Simulation summary

- film of MoSi2 (001) (I4/mmm) on RbCl (100) (Fm-3m): r2SCAN+rVV10 (remark: this method failed a lab check: work of separation) ideal work of separation (W_sep) 0.30 J/m^2
- TiSi2 (001) (C49 structure)/Al3Sc (111) interface: r2SCAN+rVV10 separation work 2.31 J/m^2, work of adhesion (capped at twice the metal surface energy) 2.31 J/m^2, contact angle θ 58 degrees, interface spacing 2.18 Å
- TiAl-terminated Ti3AlC (001) (antiperovskite type)/Cu (111) interface: r2SCAN+rVV10 (remark: this method failed its lab check) separation work 3.10 J/m^2, work of adhesion (capped at twice the metal surface energy) 3.10 J/m^2, contact angle θ 48 degrees
- film of NaHoS2 (10-14) (R-3m) on CdCN2 (01-12) (R-3m): r2SCAN+rVV10 ideal work of separation (W_sep) 0.68 J/m^2, shortest nearest-neighbor distance across the interface 2.42 Å, interface dipole Δ 0.26 eV
- film of La (0001) (P6_3/mmc) on PrH2 (111) (Fm-3m): r2SCAN+rVV10 ideal work of separation (W_sep) 1.33 J/m^2, shortest nearest-neighbor distance across the interface 2.41 Å, ΔΦ (La relative to PrH2) 0.49 eV
- Fm-3m TiN(100) on R-3m SrCN2(01-12): r2SCAN+rVV10 (remark: this method failed a lab check: work of separation) ideal work of separation (W_sep) 0.60 J/m^2
- film of BeO (11-20) (P6_3mc) on RbCl (110) (Fm-3m): r2SCAN+rVV10 ideal work of separation (W_sep) 0.40 J/m^2, shortest nearest-neighbor distance across the interface 2.27 Å, interface dipole Δ 1.20 eV
- film of CoSi (110) (P2_13) on ZnSnSb2 (110) (I-42d): r2SCAN+rVV10 (remark: this method failed a lab check: work of separation) ideal work of separation (W_sep) 1.48 J/m^2